First-principles data

At the LDA level, wurtzite AlN with oxygen substituted on 6.25% of anion sites and a compensating cation-vacancy concentration of 2.08% of cation sites ((0001) film at -2% biaxial strain, Al47N45O3 cell, lowest unconstrained path found for polarization reversal in 48 formula units) (remark: not checked against measurements) shows a polarisation switching barrier of 93.5 meV per formula unit.
According to PBEsol, the band of the symmetric Hf-O stretch of O bonded to two Hf (one mode per cell) at the reacting site after the step HfCl3* → HfCl2* + Cl* (earlier: HfCl4 dissociates at its bond to Cl) on bare monoclinic HfO2(-111) (1.3 nm² cell) (remark: not checked against measurements; the product may have lower forms; rough, from few k-points) has an IR intensity per cell summed over both in-plane directions of 110 km/mol.
According to r2SCAN+rVV10, the band of the C-O stretch of O bonded to C and two Mo (the lower in wavenumber of 2 such; one mode per cell) at the reacting site after the step CoCp(CO)2 → Co(C5H5)(CO)* + CO* on clean Mo(110) surface (1.1 nm² cell) (remark: the product may have lower forms) has an average interatomic distance in the bonds that stretch of 1.339 Å and a Cartesian force constant of the bonded pair projected onto the bond axis of 26.7 eV/Å².
According to r2SCAN+rVV10, the reaction N-H* + Mn(EtCp)2 → N-Mn(EtCp)* + EtCpH (first ligand exchange) on β-Si3N4(0001) with 6.0 NH2 and 6.0 NH per nm² (1.50 nm² cell) (remark: the gas's spin state is unsure) has a change in the transition-state energy on including ZPE, versus separated reactants of -0.11 eV, a zero-point vibrational energy (ZPVE) correction to the adsorption energy of the reactant before it reacts of 0.07 eV and a ZPE correction to the reaction energy, separated reactants → separated products of -0.02 eV.
According to HSE06-D3(BJ), the band of the bend of OH bonded to Si (mixed with the Si-O stretch of OH bonded to Si; motion of the slab's own bonds; 2 modes per cell) at the reacting site before the step O-H* + HfI4 → O-HfI3* + HI on (101) surface of α-cristobalite SiO2 with 4.9 Q³ silanols/nm² (1.6 nm² cell) (remark: such values missed their lab check in r2SCAN+rVV10) has a harmonic band position averaged over modes with intensities as weights of 986 cm⁻¹.
According to RPBE//rev-vdW-DF2, the reaction Rh(acac)(cod)(g) + 67/4 O2(g) → Rh(s) + 13 CO2(g) + 19/2 H2O(g) (acac: acetylacetonate, cod: 1,5-cyclooctadiene) (remark: this method missed its lab check, putting depositions too far uphill) has an electronic reaction energy ΔE_r of -68.51 eV, a reaction Gibbs energy at 200 °C with all gaseous species at partial pressures of 1 bar of -71.33 eV, a reaction Gibbs energy at 300 °C with all gaseous species at partial pressures of 1 bar of -71.98 eV and a reaction Gibbs energy at 400 °C with all gaseous species at partial pressures of 1 bar of -72.64 eV.
At the HSE06 level, a defect pair of nitrogen at the oxygen position and interstitial hydrogen in theta-aluminium oxide (C2/m, No. 12) (in its lowest form at each charge) (remark: the pair may not be bound; not checked against measurements) shows a lowest eigenvalue of the elastic dipole tensor in charge state +2, with the Fermi level at the VBM (positive for lattice expansion) of -6.7 eV, an intermediate principal value of the force dipole tensor (elastic dipole, positive for dilation of the crystal) in the +2 charge state, E_F at the valence band top of 11.0 eV and a highest elastic dipole principal value for the defect with charge +2, Fermi level at the top of the valence band (expansion positive) of 16.2 eV.
According to HSE06, bismuth at the silicon position in sinoite (disilicon dinitride oxide) (net spin 0 μB at charge -1 and 1 μB at charge -2) (remark: it has rearranged away from the named sites; one charge is never the lowest (negative U); such energies were too low in their lab check) has a vertical absorption energy for exciting an electron from the defect at charge -2 to the conduction band of 1.85 eV and a vertical emission energy for radiative capture of a hole by the defect in charge state -2 of 4.74 eV.
At the r2SCAN level, dissolved Mn in Mo3Si (Pm-3n) (rich limits set by the pure elements or spontaneous vacancies, ignoring other compounds) (remark: this method missed its lab check; this route is in doubt) shows an equilibrium activation energy for diffusion by the Mo vacancy mechanism, relative to its most stable site (Mo-rich limit) of 5.28 eV and an equilibrium activation energy for diffusion by the Mo vacancy mechanism, relative to its most stable site (Si-rich limit) of 4.33 eV.
According to BEEF-vdW on rev-vdW-DF2 geometries, an ordered monolayer of the phosphonic acid C11H25O3P (R-PO(OH)2 → RPO3H* + ½ H2, R = undecyl) on bare Al(111) surface (3.63 molecules per nm², 1 per cell) (remark: not checked against measurements) has a substrate work function before coating of 4.29 eV.
At the harmonic transition-state theory on optB88-vdW//rev-vdW-DF2 level, TiBr4* + Al* → TiBr3* + AlBr* on Al-terminated Al3Ti(110) with an Al precoverage of 17.1 per nm² (1.4 nm² cell) (remark: the same calculation in rev-vdW-DF2 missed its lab check on clean surfaces' barriers; the surface itself rearranges; the layer rearranges into a higher form than its reference, and a lower one may exist; the path may rise further; only an estimate, as no saddle converged; may be too fast, as any rise to the separated fragments isn't counted) shows a log10 of the site-normalized forward rate constant in s⁻¹ at unit coverages, 200 °C of 8.8, a log10 of the site-normalized forward rate constant in s⁻¹ at unit coverages, 300 °C of 9.5 and a log10 of the site-normalized forward rate constant in s⁻¹ at unit coverages, 400 °C of 9.9.
According to r2SCAN, a Ga atom (neighbours O at 1.83, 1.83, 1.86 and 1.97 Å; nearest metal Zn at 3.08 Å; 2.37 Å from the defect) at interstitial H (charge +1; as a hydroxyl; nearest metals Ga at 2.4 Å, Ga at 2.4 Å, Ga at 2.7 Å, In at 3.1 Å and Ga at 3.1 Å) in amorphous phase of In-Ga-Zn-O with 1:4:1 cation stoichiometry (remark: not checked against measurements; a learned potential made the glass; without the cell's charged background, about 0.2 eV higher per unit of positive charge; with the core hole its sign may differ) has an initial-state gallium 1s core-electron binding energy minus its mean value in the film without defects of 0.35 eV and a change in the atom's initial-state Ga 1s binding energy on introducing the defect of 0.43 eV.
At the r2SCAN ΔSCF on r2SCAN+rVV10 geometries level, a C atom (in C2H6Al; bonded to 3 H and Al; C-Al 1.95 Å) of the adsorbed product of the step AlHMe2 → AlMe2* + H* on clean Co(0001) surface (coverage 1.19 per nm²) (remark: its lab check passed, but had no case like this; the product may have lower forms) shows a C 1s BE (vs. E_F, one-point calibration to experiment) of 283.20 eV.
At the HSE06 on r2SCAN+rVV10 geometries level, tetragonal P42/nmc ZrO2 with Sc and V substituting 6.25% and 6.25% of the cations, respectively (stress-free, one quasi-random Zr28Sc2V2O64 cell) (remark: not checked against measurements) shows a calculated band gap E_g (counting any defect levels) of 3.99 eV.
According to HSE06 on r2SCAN+rVV10 geometries, a free-standing (110) film of 6 cation layers cut from tetragonal (P42/nmc) Hf0.5Zr0.5O2 (indexed on a 3.6 × 3.6 × 5.2 Å cell, Hf and Zr in alternate planes, with 1 HCl taken up on each face per 26 Å² cell) (remark: not checked against measurements; the bare film is only metastable; it may have no barrier to the lower form; sensitive to the arrangement of H; only metastable) has an ionisation energy minus that of the adsorbate-free film (taken from the bulk valence band edge, mean of both sides) of -0.41 eV.
According to HISS, N on Si's site next to interstitial Ni in diamond cubic Si (Fd-3m) (net spin 0 μB at charge +1 and 1 μB at charge 0, in a metastable form at charge 0) (remark: a lower electronic state was found; such values missed their lab check) has a spectral width of the emission at T = 0 K (e⁻ capture, initial q = +1) of 0.14 eV.